Simulation summary

crystal  space group  measured  functional  result
Hg<sub>2</sub>Zn<sub>3</sub>S<sub>4</sub>Se  No. 160  -  DFT (PBEsol)  density 6.005 g/cm³; mean distance to the nearest neighbour 2.372 Å; lattice constant a 3.959 Å; lattice constant c 49.17 Å; mean distance from the Hg site to its 4 nearest neighbours 2.528 Å
Co<sub>2</sub>Pd<sub>2</sub>Mn  No. 160  -  DFT (PBEsol)  density 9.998 g/cm³; mean distance to the nearest neighbour 2.507 Å; lattice constant a 2.669 Å; lattice constant c 31.16 Å; mean distance from the Mn site to its 12 nearest neighbours 2.614 Å
Cu<sub>2</sub>In  No. 38  -  DFT (PBE)  density 8.437 g/cm³; mean distance to the nearest neighbour 2.671 Å; lattice constant a 4.248 Å; lattice constant b 3.037 Å; lattice constant c 14.76 Å; mean distance from the Cu site to its 12 nearest neighbours 2.812 Å
Ga2O3  R-3  Ga2O3 (alpha, R-3c): density = 6.44 g/cm³  DFT (PBEsol)  density 6.104 g/cm³; mean distance to the nearest neighbour 1.918 Å; lattice constant a 5.040 Å; lattice constant c 13.91 Å; shortest distance from Ga to another atom 1.899 Å